Calculated properties

* LiHf3N4 (No. 166): DFT (r2SCAN) volume 11.5 Å³/atom
* CuBr (No. 129): r2SCAN, of the electrons alone, at long wavelengths refractive index 2.086, birefringence 0.185; vs measured: CuBr (F-43m): refractive index 2.12 (printed as n_e)
* rock-salt GeTe: rev-vdW-DF2 formation energy -0.09 eV/atom; vs measured: GeTe (R3m): formation enthalpy -33.4 kJ/mol (298 K)
* Hg2As3Cl (No. 15): r2SCAN+rVV10 (remark: without LO-TO splitting) highest zone-center phonon frequency 265 cm-1
* CsSn2SbS4 (No. 166): r2SCAN+rVV10 density 4.81 g/cm³, cohesive energy 3.47 eV/atom
* Cs2HfF6 (No. 38): DFT (r2SCAN) electronic permittivity 2.29, lowest optical vibration at Γ -79 cm⁻¹, highest vibration at Γ, with the longitudinal shift 564 cm⁻¹
* ZrNiIn (No. 189): r2SCAN+rVV10 calculated band gap 0.00 eV
* HgInAlS4 (No. 82): hybrid DFT (HSE06) calculated least direct gap 2.58 eV, density 4.48 g/cm³, energy above competing phases 3 meV/atom
* K2Ag6S7 (No. 143): DFT (r2SCAN) calculated least direct gap 1.48 eV
* CsNbWO6 (Cc): DFT (r2SCAN) density 5.92 g/cm³, energy above competing phases -43 meV/atom, cohesive energy 6.20 eV/atom
* RbPdTlH2 (No. 187): r2SCAN+rVV10 density 6.11 g/cm³, energy above competing phases 85 meV/atom, cohesive energy 2.66 eV/atom, states at Fermi level 0.16 per eV per atom
* K5Sb4 (C2/m): r2SCAN+rVV10, for the best-conducting or the mean polarisation photon energy at which transitions between bands give an ε2 of 1 for the best-conducting or the mean polarisation 0.43 eV, energy of the lowest plasmon for the best-conducting or the mean polarisation 0.96 eV
* ZrRh6Si4 (No. 187): DFT (r2SCAN) net magnetic moment 0.00 μB/atom
* KICl2 (No. 62): r2SCAN+rVV10 net magnetic moment 0.00 μB/atom
* MoSi2-type FeAl2 (I4/mmm): DFT (r2SCAN) net magnetic moment 0.00 μB/atom
* CaZrTa2N4 (No. 164), wavelength: 633, thickness: 10: DFT-PBEsol reflectance at 633 nm 52 %, plasmonic quality −ε1/ε2 at 633 nm 0.00, lightness L* 77, redness a* -3, yellowness b* 7, chroma C* 7
* Mg5InGa (No. 123): DFT (r2SCAN) width of the hyperbolic range of photon energy 0.00 eV, chroma C* 4, lightness L* 89, redness a* -1, yellowness b* -4, least plasma energy over polarisations 4.80 eV
* SiO2 (No. 12): r2SCAN+rVV10 density 2.69 g/cm³, cohesive energy 6.53 eV/atom; vs measured: SiO2 (amorphous, fused quartz): density 2200 kg/m³ (298 K); SiO2 (phase not stated): cohesive energy 1861.3 kJ/mol (atomization enthalpy from thermochemical formation enthalpies)
* TiRh5Ir4 (No. 166): DFT (r2SCAN) net magnetic moment 0.00 μB/atom
* C15 MgZn2 (Fd-3m): DFT-PBEsol phonon-limited resistivity at 300 K along the best direction 6.61 μΩ cm, ratio of the highest to the lowest resistivity by direction 1.00, phonon-limited resistivity at 77 K by Ziman's formula 1.09 μΩ cm, rise of the phonon-limited resistivity with temperature at 300 K 0.36 % per K, Drude lifetime of the electrons at 300 K 18.4 fs, plasma energy in PBEsol 6.34 eV
* LiSrAlP2 (No. 156): r2SCAN+rVV10 formation energy -1.02 eV/atom
* NaCuAs (No. 129): linear response in PBEsol electron-phonon coupling λ 0.32
* KSb(BO3)2 (No. 147): DFT (r2SCAN) formation energy -2.16 eV/atom
* YZn3C (No. 63): DFT (r2SCAN) density 6.31 g/cm³, cohesive energy 3.34 eV/atom, states at Fermi level 0.357 per eV per atom
* LiClO2 (No. 138): r2SCAN+rVV10 (remark: without LO-TO splitting) highest zone-center phonon frequency 842 cm-1
* Mg4Tl3Ge4 (C2/m): DFT (r2SCAN) net magnetic moment 0.00 μB/atom
* Li5NCl2 (No. 166): DFT (r2SCAN) (remark: without LO-TO splitting) highest zone-center phonon frequency 660 cm-1
* KCd4P3 (No. 123): DFT (r2SCAN) formation energy -0.26 eV/atom
* Cs3In4Bi4 (No. 139): r2SCAN+rVV10 spin polarisation of the current, negative for the minority spin 0.0 %, root-mean-square Fermi velocity 8.82 10⁵ m/s, lowest plasma frequency of any direction 0.49 eV, resistivity times mean free path 36.8 10⁻¹⁶ Ω m², resistivity times mean free path, along the best axis 24.8 10⁻¹⁶ Ω m², highest plasma frequency of any direction 4.33 eV
* AuSbTe (No. 156): linear response in PBEsol electron-phonon coupling λ 0.64
* MoSi2-type Ti2Zn (No. 139): DFT (r2SCAN) calculated band gap 0.00 eV
* NO3Cl (No. 4): r2SCAN+rVV10 volume 15.9 Å³/atom